Calculated properties

Formula, Symmetry, Case, Method, Remark, Result
a-In–Ga–Zn–O with cation ratio In:Ga:Zn = 1:1:4, -, "Zn atom (with a share of the trapped electrons; neighbours O at 2.04, 2.07 and 2.11 Å; nearest metal Zn at 2.67 Å; 1.57 Å from the defect) at an O vacancy holding one H (charge -1; as H on metal; the missing O was bonded to 1 Ga and 2 Zn; nearest metals Zn at 1.6 Å, Zn at 1.7 Å, Zn at 2.1 Å, Zn at 2.2 Å and Zn at 3.3 Å)", HSE06 ΔSCF on r²SCAN geometries, "not checked against measurements; a learned potential made the glass; it may ionize in a larger cell; metals trap two of the electrons, and in HSE06 such forms are almost never as stable as charge +1; includes a lasting rearrangement of the glass; without the cell's charged background, about 0.2 eV higher per unit of positive charge", zinc 2p core-level binding energy minus its mean value in the film without defects -0.08 eV
gaseous Zn(acac), -, name: (acetylacetonato)zinc, B2GP-PLYP-D3(BJ)//ωB97X-D3(BJ), not checked against measurements, IE_v 7.41 eV; AIE 6.79 eV; electron affinity at the fixed neutral geometry 0.76 eV; EA_ad 1.32 eV; E(neutral) − E(anion) at the anion's equilibrium geometry 2.35 eV
"Si(111), with one H on each top Si atom, after replacing 2.6 H per nm² by Cl", -, 1.15 nm² cell, r²SCAN+rVV10, from a provisional projection, "pre-modification mean ICOHP of the Si-Si back bonds that survive, at surface Si that becomes bonded to 1 added Cl -5.55 eV; final-state average ICOHP of the unbroken back bonds to Si of surface Si atoms having 1 added Cl neighbours -5.56 eV"
Rh, Fm-3m, "in compression along [100], other stresses relaxed", r2SCAN meta-GGA, -, lowest elastic wave modulus when strained 8% in compression 84.3 GPa; lowest elastic wave modulus when strained 10% in compression 51.3 GPa
bare amorphous InGaZnO4, -, "Si atom (bonded to 4 F, and to 2 O of the surface) of intact adsorbed SiF4, coverage 0.86 per nm²", r²SCAN+rVV10, "one small patch, and a learned potential made the glass", shortest Si-F bond distance 1.60 Å; maximum Si–F bond length 1.74 Å; shortest Si–O_surf bond distance 1.76 Å; Si-O bond length to surface (max) 1.90 Å; perpendicular height above the outermost heavy atom of the adsorbate-free substrate 0.0 Å
"heavily germanium-doped GaAs (F-43m, 1.4×10²¹ dopant atoms/cm³ on 6.25% of the gallium sites)", -, "host at its undoped r2SCAN lattice constants, with an ordered array of neutral impurities", r2SCAN meta-GGA, the same calculation in HSE06 missed its lab check, "SOC-induced change in the optical effective mass (undoped host, rigid-band approximation, same electron concentration) 0.0 %"
isolated system of one neutral cobalt atom and one neutral thallium atom, -, "lowest-lying state found, measured from the free-atom dissociation limit", scalar-relativistic LDA, "not checked against measurements; lacks spin-orbit coupling, which matters here", interatomic potential at 1.6 Å 10.32 eV; interatomic potential at 1.8 Å 2.319 eV; interatomic potential at 2 Å -0.888 eV; interatomic potential at 2.2 Å -2.155 eV; interatomic potential at 2.4 Å -2.664 eV
"substitutional Si on Mo sites at the MoSi2(110)/TaN(0001) interface (tetragonal MoSi2, N-terminated WC-type TaN)", -, "1 antisite/0.71 nm², 4:9 surface-cell match, twist angle 0.1°, strain in TaN of 2.8% and 2.5%", RPBE, "the same calculation in r2SCAN missed its lab check; an idealized interface, with no sites tried inside the TaN; the fracture surfaces are metastable", "per-antisite change in the ideal work of separation (Rice–Wang), TaN fracture surface, negative if embrittling -2.18 eV"
gaseous Zr(NH2)3, -, name: triamidozirconium, ωB97X-D3(BJ), -, distance between the central Zr atom and a coordinating N atom 2.047 Å; ∠N–Zr–N 120 deg
amorphous HfO2 with 6.7 OH/nm², -, "reaction O-H* + HfI4 → O-HfI3* + HI, 1.19 nm² periodic slab model", r²SCAN+rVV10, one patch of a glass that a learned potential made, Hf–O bond length of the newly formed bond in the product 1.85 Å
amorphous indium-zinc oxide (5:1 In:Zn), -, "O atom (bonded to 2 In and 1 Zn; to 3 In and 1 Zn without the defect; 3.38 Å from the defect) at an O vacancy (charge 0; the missing O was bonded to 4 In; nearest metals In at 2.0 Å, In at 2.1 Å, In at 2.3 Å, In at 2.4 Å and In at 3.5 Å)", r2SCAN meta-GGA, such values missed their lab check; a learned potential made the glass; it may ionize in a larger cell, ¹⁷O quadrupolar coupling constant C_Q 4.07 MHz; EFG tensor asymmetry 0.36
bare Mo(110), -, "N atom (bonded to 2 C, and to 2 Mo of the surface) of intact adsorbed imidazole, coverage 0.89 per nm²", r²SCAN+rVV10, -, shortest N-C bond distance 1.42 Å; maximum N–C bond length 1.45 Å; shortest N–Mo_surf bond distance 2.16 Å; N-Mo bond length to surface (max) 2.25 Å; perpendicular height above the outermost heavy atom of the adsorbate-free substrate 1.7 Å
amorphous Si3N4 with surface densities of 4.3 NH2 and 4.3 NH per nm², -, "reaction N-[C2H6ClSi]* + MoCl5 → N-MoCl4* + [C2H6ClSi]Cl at a full inhibitor layer of dichlorodimethylsilane (bound by SiMe2Cl2 + H* → SiC2H6Cl* + HCl; 2.6 per nm²), 1.16 nm² periodic slab model", HSE06-D3(BJ)//r²SCAN+rVV10, "not checked against measurements; from a constrained structure, not a true saddle; its edge-sharing tetrahedra may be unusually reactive; its electronic state is in doubt; one patch of a glass that a learned potential made; the slab has a lower form", ΔE‡ (from the adsorbed state) 3.46 eV
monoclinic (P21/c) ZrO2 with Sc on 3.12% of the cation sites and Ta on 3.12% of the cation sites, -, "stress-free, one quasi-random Zr30ScTaO64 cell", HSE06 on r²SCAN+rVV10 geometries, not checked against measurements, "highest occupied electronic level measured from that of the polar Pca2_1 structure, with energies lined up at the anions 0.01 eV; conduction band minimum relative to that of the polar Pca21 phase (aligned at the anions) -0.14 eV"
"bare NiSi(010), in the setting Pnma, whose b is the shortest axis versus amorphous SiO2 with 4.1 OH per nm²", -, "initial uptake of tricarbonyl(trimethylenemethane)ruthenium with no inhibitor, precursor at 10 Pa", transition-state theory on r²SCAN+rVV10 (no better than guessing on published processes), "this method missed its lab check on sticking probabilities; first steps on ideal surfaces, not a film's selectivity; one patch of a glass that a learned potential made; the reference surface relaxed to a lower form; the slab has a lower form; this approach missed its lab check on selectivity; uptake on NiSi(010) may be too high", log10 of the uptake rate on NiSi(010) over that on SiO2 at 150 °C 7.6
clean (001) surface of C54-type TiSi2, -, "reaction MoO2Cl2 → MoO2Cl* + Cl* at a full inhibitor layer of butanal (bound by butanal → C4H7O* + H*; 3.8 per nm²), less one molecule per cell,, in-plane cell area 1.57 nm², pressure of the gas 10 Pa", transition-state theory on r²SCAN+rVV10, "not checked against measurements; an unconfirmed saddle; the inhibitors move aside, over an unknown barrier; the slab has a lower form; with estimated vibrations", "activation energy for reaction out of the adsorbed state from the Arrhenius equation at 400 °C 0.95 eV; log10 of the prefactor of the reaction from the adsorbed state in s⁻¹ at 400 °C 13.2; log10 of the surface reaction rate constant relative to the adsorbed state, k in s⁻¹, T = 400 °C 6.1; log10 of the gross forward rate per site in s⁻¹ at 400 °C, not corrected for the reverse reaction 4.2"
rutile TiO2 with 2 Ti replaced by Ge in a supercell of 8 formula units, -, "Cm (No. 8), one SQS, σ_ij = 0, ideal rutile frame with a ≤ b", r²SCAN+rVV10, this method missed its lab check; functionals disagree on whether it's polar; undoped rutile TiO2 comes out much too soft, soft-mode frequency along the a axis 29 cm⁻¹; b-axis soft-mode frequency 29 cm⁻¹; soft phonon frequency for polarization along c 250 cm⁻¹; soft-mode fraction of the ionic dielectric constant along a 0.34; fraction of the b-axis ionic permittivity due to the soft mode 0.34; relative weight of the soft mode in the phonon part of the permittivity (E ∥ c) 0.67
"SiBCN (amorphous, 8 at% H, model formula Si28B24N54C8H10)", -, "reaction Si-C + HF → Si-F + H-C of one molecule with one Si-C bond, for a single 1.82 Å bond selected for its low transition-state energy, attacked Si coordinated by 3 N and 1 C, leaving C by 1 B and 2 Si at 106° and 133° to that bond", r²SCAN on r²SCAN+rVV10 geometries, not checked against measurements; the glass is a bond-switching model; other bonds change too; this glass's gap and easiest reactions may be those of defects; counted from a lower form of the glass, energy of the molecular precursor state relative to the gas-phase molecule plus the empty glass -0.63 eV
ZrO2(100) thin-film capacitor (tetragonal P42/nmc polymorph) with Ti-terminated TiN(111) electrodes at zero bias (short circuit), -, "8 cation planes thick, clamped to the polar phase's lattice, pseudocubic indices, fourfold axis in the plane along the polar phase's long axis, rock-salt TiN strained to fit the film, abrupt single-domain model", LDA on r²SCAN+rVV10 geometries, "the same calculation in HSE06 missed its lab check; a band edge is near the Fermi level in r2SCAN+rVV10, so carriers may spill into the film", "electron barrier height averaged over both interfaces 0.17 eV; (Φ_p,top + Φ_p,bottom)/2 3.84 eV"
α-As2Te3, -, "Na at the As position, Wyckoff position 4i, 3-fold coordinated by Te at 2.66 Å on average, Δμ_i = 0 for all elements (elemental references)", r²SCAN+rVV10 with HSE06 band edges, a lower state may be missing; not checked against measurements, formation energy ΔE_f with the Fermi level at the center of the bandgap -1.14 eV; equilibrium charge state for a mid-gap Fermi level -2 e
gas-phase reaction SnEt4 + HF → SnEt3F + C2H6, -, -, transition-state theory on PBE0-D3(BJ), not checked against measurements; the barrier from the reactants' complex may be much higher, "lg(k′/s⁻¹) at 200 °C and 100 Pa coreactant partial pressure, pseudo-first-order -5.6; lg(k′/s⁻¹) at 300 °C and 100 Pa coreactant partial pressure, pseudo-first-order -4.1; lg(k′/s⁻¹) at 400 °C and 100 Pa coreactant partial pressure, pseudo-first-order -3.0"
"F-covered Al(100) at a coverage of 3.1 F atoms/nm², starting from the clean surface", -, "reaction F(g) → F(surface), in-plane supercell area: 1.27 nm2", RPBE//r²SCAN+rVV10, "r2SCAN+rVV10 missed its lab check; a rebuilt layer, which a real surface needn't reach", "cumulative average reaction energy up to this coverage, starting from zero -5.11 eV"
amorphous In-Ga-Zn oxide (In:Ga:Zn = 1:1:2), -, "O atom (neighbours Ga at 1.84 Å (which has 4 O), Ga at 1.85 Å (3 O), In at 2.13 Å (6 O); 2.73 Å from the defect) at an O vacancy holding one H (charge +1; as H on metal; the missing O was bonded to 2 Ga and 1 Zn; nearest metals Ga at 1.8 Å, Ga at 2.1 Å, Ga at 3.2 Å, Zn at 3.4 Å and Zn at 3.4 Å)", HSE06 on r²SCAN geometries, such values missed their lab check; a learned potential made the glass; includes a lasting rearrangement of the glass, ¹⁷O quadrupolar coupling constant C_Q 6.17 MHz; EFG tensor asymmetry 0.21
amorphous SiO2 with 4.1 OH per nm², -, "reaction OH* + PhPO3H2 → C6H6O3P* + H2O (PhPO3H2 = phenylphosphonic acid), 1.45 nm² cell", rev-vdW-DF2//r²SCAN+rVV10, not checked against measurements; one patch of a glass that a learned potential made; the slab has a lower form, "reaction energy from the separated reactants to the adsorbed products -1.17 eV; ΔE_rxn (separated reactants → separated products) -0.54 eV; ΔE, separated reactants → separated products, annealed surface -0.80 eV; desorption energy of the gaseous by-product 0.63 eV"
c-BN, -, "Be at the B position, N_defect = 1e20 cm^-3, charge state -1, free-carrier scattering omitted", HSE06 (partly with r²SCAN force constants) + T-matrix and Boltzmann transport, the same calculation in r2SCAN missed its lab check on dopants that give free carriers, "κ_L (300 K, defect mass perturbation only) 899 W/(m·K)"
Nb, Im-3m, -, HSE06 hybrid DFT, not checked against measurements, G/A (ballistic) across (001) 1.90 ×10¹⁵ S/m²; G/A (ballistic) across (110) 1.83 ×10¹⁵ S/m²; G/A (ballistic) across (111) 1.84 ×10¹⁵ S/m²; orientation-averaged ballistic conductance per unit area 1.86 ×10¹⁵ S/m²
YMgCu4, "F-43m, no. 216", -, r2SCAN meta-GGA, not checked against measurements, fraction of the Fermi surface area on open sheets 99 %
fragmentation of adsorbed SiH3SiH2 into SiH3 and SiH2 adspecies on Si-terminated t-MoSi2(112), -, -, rev-vdW-DF2, -, "r‡(Si–Si), breaking bond 2.40 Å; rigid-slab imaginary frequency at the first-order saddle point, given as a positive number 85 cm⁻¹; transition-state net Bader charge of the adsorbate 0.01 e; zero-point energy contribution to the forward activation barrier -0.02 eV"
bixbyite In2O3, Ia-3, "P on O's site, charge +1, P relaxed off the site", r2SCAN meta-GGA, -, off-centre shift of phosphorus relative to the lattice site 0.98 Å
an extra O atom in amorphous Ti37Al27C36, -, "in one cell, at the highest saddle of the easiest endless path, with nearby atoms Al 1.77, Al 1.78, Ti 2.12 Å away", r2SCAN meta-GGA, a learned potential made the glass, imaginary vibrational frequency of O in the fixed host (lowest of three modes) 231 cm⁻¹; frozen-host O vibrational frequency ν_2 (second of three in ascending order) 323 cm⁻¹; highest of the three normal-mode frequencies of oxygen in a rigid host 719 cm⁻¹
the gas-phase dissociative electron attachment e⁻ + Zr(vinyl)Cl3 → ZrCl3 + C2H3⁻, -, -, CCSD(T)//ωB97X-D3(BJ), not checked against measurements, thermochemical threshold at 0 K 2.73 eV
SnO2 (P42/mnm) heavily doped with Zr to 1.7×10²¹ cm⁻³ (6.25% substitution of Sn), -, "periodic neutral impurities, r2SCAN lattice of the undoped host, spin-orbit coupling neglected", LAK on r²SCAN geometries, not checked against measurements, "rms electron–defect scattering matrix element of the dopant multiplied by supercell volume Ω, for q = 0.82 Å⁻¹ at 1.90 eV from the conduction band edge 47 eV Å³"